Calculated properties

## intermetallic CoAl2 (space group P-3m1)
DFT-r2SCAN results
formation energy from the elements: -0.27 eV/atom

## titanium manganese germanide (Ti6MnGe) (space group P21/m)
DFT-r2SCAN results
formation energy from the elements: -0.24 eV/atom